First-principles data

Ta(NtBu)(NEt2)3 adsorbed on bare Ti(0001), coverage 0.64 per nm², intact by vdW-DF2 (remark: at best metastable, as a reacted form is lower in r2SCAN+rVV10) → shortest bond from adsorbate Ta to surface Ti 3.03 Å